{"compound": "ReSi on Si(110)", "method": "r²SCAN with HSE06 band edges", "electron barrier [eV]": 0.56, "hole barrier [eV]": 0.56}
{"compound": "TiIr3(110)/LaFeO3(100) contact", "method": "r²SCAN+rVV10 with HSE06 band edges", "remark": "this method failed a lab check: a barrier's change between two metals on one substrate", "electron barrier [eV]": 1.53, "hole barrier [eV]": 2.13}
{"compound": "Si(110)–Re2P interface", "method": "r²SCAN with HSE06 band edges", "remark": "this method failed its lab check", "electron barrier [eV]": 0.52, "hole barrier [eV]": 0.60}
{"compound": "O-terminated diamond(001)–TaSi2 interface", "method": "r²SCAN with HSE06 band edges", "remark": "this method failed its lab check", "electron barrier [eV]": 2.82, "hole barrier [eV]": 2.48}
{"compound": "YAg(110)/RbO(011) contact", "method": "r²SCAN+rVV10 with HSE06 band edges", "remark": "this method failed a lab check: a barrier's change between two metals on one substrate", "electron barrier [eV]": 0.67, "hole barrier [eV]": 2.83}
{"compound": "CdSe(0001)–Y3Au2 interface", "method": "r²SCAN with HSE06 band edges", "remark": "this method failed its lab check", "electron barrier [eV]": -0.42, "hole barrier [eV]": 1.83}
{"compound": "Pm-3m LaMg(100) on I4/mmm K2HgO2(001)", "method": "r²SCAN+rVV10 with HSE06 band edges", "remark": "this method failed a lab check: a barrier's change between two metals on one substrate", "electron barrier [eV]": 2.60, "hole barrier [eV]": 0.69}
{"compound": "AlAs(001)–ScCu interface", "method": "r²SCAN with HSE06 band edges", "remark": "this method failed its lab check", "electron barrier [eV]": 0.54, "hole barrier [eV]": 1.45}